DFT results

According to DFT (r2SCAN), dilute-limit Cu incorporation in orthorhombic Fe5Co4Si (space group Cmmm, no. 65) has a heat of solution of Cu of 0.69 eV, a heat of solution of Cu at saturation of 0.69 eV, a change of volume by one atom of Cu of -0.4 Å³ and an excess of the heat at saturation over that from the element of 0.00 eV.

At the DFT (r2SCAN) level, dilute-limit Cu incorporation in orthorhombic Nb4SiC2 (space group Cmcm, no. 63) shows a heat of solution of Cu of -0.21 eV, a heat of solution of Cu at saturation of -0.19 eV, a change of volume by one atom of Cu of -0.3 Å³ and an excess of the heat at saturation over that from the element of 0.02 eV.

According to DFT (r2SCAN), a dilute Cu solute in WRe4C3 (space group P63/mmc) has a heat of solution of Cu of 2.09 eV, a heat of solution of Cu at saturation of 2.09 eV, a change of volume by one atom of Cu of -1.3 Å³ and an excess of the heat at saturation over that from the element of 0.00 eV.

At the DFT (r2SCAN) level, dilute-limit Cu incorporation in cubic VMnCo2 (space group Fm-3m, no. 225) shows a heat of solution of Cu of 0.58 eV, a heat of solution of Cu at saturation of 0.58 eV, a change of volume by one atom of Cu of -2.5 Å³ and an excess of the heat at saturation over that from the element of 0.00 eV.

At the DFT (r2SCAN) level, dilute-limit Cu incorporation in orthorhombic W7Re2B4C7 (space group Pmm2, no. 25) shows a heat of solution of Cu of 2.88 eV, a heat of solution of Cu at saturation of 2.88 eV and a change of volume by one atom of Cu of -0.6 Å³.

At the DFT (r2SCAN) level, dilute-limit Cu incorporation in cubic Zr4C3N (space group Pm-3m, no. 221) shows a heat of solution of Cu of 1.92 eV, a heat of solution of Cu at saturation of 2.00 eV, a change of volume by one atom of Cu of 9.2 Å³ and an excess of the heat at saturation over that from the element of 0.08 eV.

According to DFT (r2SCAN), a dilute Cu solute in Hf2Ta4C5 (space group C2/c) has a heat of solution of Cu of 3.23 eV, a heat of solution of Cu at saturation of 3.23 eV, a change of volume by one atom of Cu of -1.4 Å³ and an excess of the heat at saturation over that from the element of 0.00 eV.

At the DFT (r2SCAN) level, dilute-limit Cu incorporation in tetragonal LaCoN2 (space group P4/nmm, no. 129) shows a heat of solution of Cu of 0.77 eV, a heat of solution of Cu at saturation of 0.77 eV, a change of volume by one atom of Cu of 0.0 Å³ and an excess of the heat at saturation over that from the element of 0.00 eV.

According to DFT (r2SCAN), dilute-limit Cu incorporation in monoclinic Ti3WC4 (space group C2/m, no. 12) has a heat of solution of Cu of 2.59 eV, a heat of solution of Cu at saturation of 2.59 eV, a change of volume by one atom of Cu of 8.8 Å³ and an excess of the heat at saturation over that from the element of 0.00 eV.

According to DFT (r2SCAN), dilute-limit Cu incorporation in cubic MoMnCo2 (space group Fm-3m, no. 225) has a heat of solution of Cu of 0.50 eV, a heat of solution of Cu at saturation of 0.50 eV, a change of volume by one atom of Cu of -2.9 Å³ and an excess of the heat at saturation over that from the element of 0.00 eV.

At the DFT (r2SCAN) level, dilute-limit Cu incorporation in orthorhombic zirconium digermanide (ZrGe2) (space group Cmcm, no. 63) shows a heat of solution of Cu of 0.05 eV, a heat of solution of Cu at saturation of 0.24 eV, a change of volume by one atom of Cu of -5.9 Å³ and an excess of the heat at saturation over that from the element of 0.19 eV.

At the DFT (r2SCAN) level, a dilute Cu solute in Sc2C3 (space group I4/mmm) shows a heat of solution of Cu of 0.97 eV, a heat of solution of Cu at saturation of 0.97 eV, a change of volume by one atom of Cu of 9.1 Å³ and an excess of the heat at saturation over that from the element of 0.00 eV.